DFT results

We ran PET-OMat-S (machine-learned potential) on orthorhombic Pt4CoFe5 (space group #47) and found that its formation energy from the elements is -0.2 eV/atom.
We ran LDA on BaSrMgH6 (space group P3m1) and found that its formation energy from the elements is -0.6 eV/atom.
We ran LDA on monoclinic AlSc6N7 (space group #12) (remark: doubtful: it includes the strain energy of another functional's geometry) and found that its formation energy from the elements is -2.1 eV/atom.
When cubic Cu3CoMo4Nb4Ti4 (space group #215) is calculated with MACE-MPA-0 (machine-learned potential), the formation energy from the elements is -0.1 eV/atom.
When monoclinic TlCsI4 (space group #14) is calculated with LDA, the formation energy from the elements is -1.1 eV/atom.
When KMnSb (space group P4/nmm) is calculated with SCAN+rVV10 (remark: not the ground state; doubtful: it includes the strain energy of another functional's geometry), the formation energy from the elements is -0.4 eV/atom.
When trigonal AgCu2Sc3Se6 (space group #162) is calculated with MACE-MPA-0 (machine-learned potential), the formation energy from the elements is -1.0 eV/atom.
When Zr2RuPtGe2 (space group Pmc21) is calculated with PET-OMat-S (machine-learned potential), the formation energy from the elements is -0.9 eV/atom.
When orthorhombic GaFe4V3 (space group #47) is calculated with PBEsol, the formation energy from the elements is -0.2 eV/atom.
We ran MACE-MPA-0+D3(BJ) (machine-learned potential) on SnGeSSe3 (space group P21/m) and found that its formation energy from the elements is -0.3 eV/atom.
When Sr2Pt2Pd2P3 (space group I-4m2) is calculated with PET-MAD-S 1.6 (machine-learned potential), the formation energy from the elements is -1.0 eV/atom.
We ran HSE06 on MgPtIn (space group I4mm) (remark: doubtful: it includes the strain energy of another functional's geometry) and found that its formation energy from the elements is -0.6 eV/atom.
When In2Ga3BAs6 (space group Pm) is calculated with PET-OMAD-S (machine-learned potential), the formation energy from the elements is -0.1 eV/atom.
We ran TM on tetragonal PdCo3 (space group #139) (remark: doubtful: it includes the strain energy of another functional's geometry) and found that its formation energy from the elements is 0.1 eV/atom.
When orthorhombic Ti4Zr2NbHfAs4 (space group #38) is calculated with SCAN (remark: doubtful: it includes the strain energy of another functional's geometry), the formation energy from the elements is -1.0 eV/atom.
We ran r2SCAN+SOC on La4Au2Ag3 (space group P-3m1) (remark: doubtful: it includes the strain energy of another functional's geometry) and found that its formation energy from the elements is -0.5 eV/atom.
We ran PET-OMat-S (machine-learned potential) on V2Ni13 (space group P-1) and found that its formation energy from the elements is -0.1 eV/atom.
When Sc8RuPtPd4Zn2 (space group C2/m) is calculated with r2SCAN, the formation energy from the elements is -0.8 eV/atom.
When orthorhombic GaFeV2 (space group #40) is calculated with LDA (remark: doubtful: it includes the strain energy of another functional's geometry), the formation energy from the elements is -0.3 eV/atom.
When tetragonal Ge3Sn5 (space group #121) is calculated with PBEsol, the formation energy from the elements is 0.0 eV/atom.
When tetragonal uranium dibismuthide (UBi2) (space group #129) is calculated with r2SCAN (remark: not the ground state; doubtful: it includes the strain energy of another functional's geometry), the formation energy from the elements is -0.2 eV/atom. As measured, UBi2 (P4/nmm) has a formation enthalpy of -102.5 kJ/mol (298 K).
When tetragonal Zn4Ni2Y (space group #139) is calculated with PBEsol, the formation energy from the elements is -0.3 eV/atom.
When orthorhombic AlLu2LaO6 (space group #31) is calculated with HSE06, the formation energy from the elements is -3.3 eV/atom.
We ran PBEsol on tetragonal CuBaSe2 (space group #129) and found that its formation energy from the elements is -1.1 eV/atom.